| compound | space group | system | functional | remark | result |
|---|---|---|---|---|---|
| SrZn<sub>2</sub>Al<sub>2</sub> (100) | I4/mmm | d<sub>slab</sub> = 4.2 Å | TM | doubtful: it includes the strain energy of another functional's geometry | specific surface energy 1.19 J/m^2 |
| inverse trirutile Cr2WO6 | P42/mnm | (100) surface, 9.1 Å film | HSE | not the ground state | mean nearest-neighbor separation 1.870 Å; film thickness t from the outermost nuclear positions 8.816 Å; shortest interatomic distance d<sub>min</sub> 1.792 Å |
| NiAsS | Pca21 | (010) surface, 11.2 Å film | r2SCAN+rVV10 | - | D(E) averaged from about 0.2 eV below to about 0.2 eV above E<sub>F</sub> 0.566 states/eV per atom |
| Y<sub>3</sub>Si<sub>2</sub> | P4/mbm | - | HSE | - | D(E) averaged from about 0.4 eV below to about 0.4 eV above E<sub>F</sub> 0.631 states/eV per atom |
| Hf4InN | P2/m | - | HSE | doubtful: the average over energy may be far from the value at the Fermi level itself, and can even change the other way | D(E) averaged from about 0.4 eV below to about 0.4 eV above E<sub>F</sub> 0.417 states/eV per atom |
| LaNi<sub>2</sub>Al<sub>5</sub> | Immm | copper replacing nickel (CuNi), substitution level 1/8 | r²SCAN | - | lattice constant a 4.016 Å; lattice parameter b 7.035 Å; unit-cell parameter c 9.660 Å; average bond length at the dopant site (7 nearest neighbors) 2.496 Å; per-atom volume change ΔV/V<sub>0</sub> 0.340 % |
| argyrodite Li<sub>6</sub>PO<sub>5</sub>Cl | - | neutral lithium vacancy (VLi), supercell size: 52 atoms | GGA-PBEsol | - | calculated largest spacing between adjacent energy levels near the Fermi level 5.560 eV; calculated highest occupied to lowest unoccupied eigenvalue gap 0.000 eV |
| BaCuSe<sub>2</sub> | - | (001)-oriented slab, ~9 Å thick, indexed on the ordered crystal's axes | r²SCAN | - | calculated E<sub>g</sub> 0.00 eV |
| WMoRu<sub>3</sub>Co<sub>3</sub> | P-6m2 | nickel replacing ruthenium (NiRu), substitution level 1/9 | SevenNet-l3i5 (machine-learned potential) | - | substitution energy E<sub>sub</sub> 0.08 eV |
| VMoTaO<sub>6</sub> | P-42<sub>1</sub>m | - | MACE-MPA-0 (machine-learned potential) | doubtful: it relaxed to a cell whose proportions differ from the given one's by over 8% | c<sub>44</sub> 69.03 GPa; Poisson's ratio (Voigt–Reuss–Hill average) 0.322 |
| MgZnO2 | P2/m | - | r²SCAN | - | lattice constant a 5.186 Å; lattice parameter b 2.999 Å; unit-cell parameter c 9.935 Å |
| In4HgSe3 | Pmn21 | (010) surface, 8.0 Å film | r²SCAN | - | CBM depth below vacuum 3.65 eV |